Task: estimate the a mean-field microkinetic model on optB88-vdW//rev-vdW-DF2 (worse than guessing on published processes) result for Ru growth on Ru(0001) by thermal ALD with sequential exposures to Ru(CH2CHCH2)2(1,5-COD) and N2O (doses: 10 Pa for 2 s then 100 Pa for 10 s, with 5 s purges, cod: 1,5-cyclooctadiene) (remark: this model missed its lab check; the model has no sink for the precursor's carbon, so any that stays limits growth; near this end, a gap in growth may be false, as a full layer can jam in the model).
Answer: ALD window lower temperature limit, 50–400 °C scan 400 °C

Task: estimate the a mean-field microkinetic model on rev-vdW-DF2 (worse than guessing on published processes) result for Rh thermal ALD on Rh(111) with Rh(CH2CHCH2)3 as the precursor and H2O as the co-reactant (doses: 10 Pa for 2 s then 100 Pa for 10 s, with 5 s purges) (remark: this model missed its lab check; the model has no sink for the precursor's carbon, so any that stays limits growth; rests on which adsorbates are assumed to crowd each other; the precursor may go on decomposing, so the real window may end far lower; the film may be impure).
Answer: ALD window lower temperature limit, 50–400 °C scan 300 °C